Computed values

When a Si dangling bond (backed by two C and one N) with Al in place of the Si near the interface of nitrided SiO2 on 4H-SiC(11-20) (0.7 Å into the 4H-SiC from interface 2) is calculated with HSE (remark: one site in one model; shallow levels aren't counted), the lowest-energy charge state throughout the 4H-SiC gap is 0.00 e.